{"formula": "Sc2MnS4", "sg": "Fd-3m, cubic", "case": "-0.8% uniaxial strain along [001]", "xc": "GGA-PBE", "magnetization M [Bohr magnetons per atom]": 0.71}
{"formula": "CoRhAl2", "sg": "P4/mmm", "case": "at 12 GPa", "xc": "DFT-LDA", "magnetization M [Bohr magnetons per atom]": 0.00}
{"formula": "CaNiSi2O6", "sg": "C2/c", "case": "+1% uniaxial strain along [001]", "xc": "GGA-PBE", "magnetization M [Bohr magnetons per atom]": 0.20}
{"formula": "LaGdO3", "sg": "P3m1", "case": "+2% biaxial strain in the (0001) plane", "xc": "DFT-LDA", "magnetization M [Bohr magnetons per atom]": 1.40}
{"formula": "calcite-type FeBO3", "sg": "R-3c", "case": "-0.8% uniaxial strain along [0001]", "xc": "GGA-PBEsol", "remark": "not the ground state", "magnetization M [Bohr magnetons per atom]": 0.91}
{"formula": "Eu2HfTiO6", "sg": "Fm-3m, cubic", "xc": "PBE+U", "magnetization M [Bohr magnetons per atom]": 1.40}
{"formula": "Ca2NiO3F", "sg": "P4/nmm, tetragonal", "xc": "PBE+U", "magnetization M [Bohr magnetons per atom]": 0.14}
{"formula": "B2 CoFe", "sg": "Pm-3m", "xc": "GGA-PBEsol", "magnetization M [Bohr magnetons per atom]": 2.24, "observed": "saturation moment per atom 2.4 μB (nearly complete atomic order)"}
{"formula": "NdPd2Si2", "sg": "I4/mmm", "xc": "GGA-PBEsol", "magnetization M [Bohr magnetons per atom]": 0.67}
{"formula": "LiCa2Co3O6", "sg": "Fmmm, orthorhombic", "xc": "PBE+U", "magnetization M [Bohr magnetons per atom]": 0.00}
{"formula": "MnPtAgSn", "sg": "F-43m", "case": "on the lattice of MnPtAgGe", "xc": "GGA-PBEsol", "magnetization M [Bohr magnetons per atom]": 0.96}
{"formula": "KLiMn3O6", "sg": "C2, monoclinic", "case": "at 4 GPa", "xc": "PBE+U", "magnetization M [Bohr magnetons per atom]": 0.27}
{"formula": "Hg4Cr2As3I3", "sg": "Pm, monoclinic", "case": "spins ferromagnetic", "xc": "GGA-PBE", "magnetization M [Bohr magnetons per atom]": 0.66}
{"formula": "Ru5Co", "sg": "P-3m1, trigonal", "case": "-3% biaxial strain in the (0001) plane", "xc": "GGA-PBE", "magnetization M [Bohr magnetons per atom]": 0.19}
{"formula": "HfVP2", "sg": "Imm2, orthorhombic", "xc": "GGA-PBE", "magnetization M [Bohr magnetons per atom]": 0.14}
{"formula": "CaCu5-type LaCo5", "xc": "GGA-PBE", "magnetization M [Bohr magnetons per atom]": 1.15, "observed": "saturation moment per atom 1.18 μB (CaCu5 type)"}